Computed values

According to N12, trigonal Co3CuInSb (space group P3m1) has a near-Fermi-level density of states (DOS, window half-width ≈ 0.2 eV) of 0.734 states/eV per atom, a spin polarization near the Fermi level of 20.06 % and a highest spin magnetic moment among all atomic sites of 0.379 μB.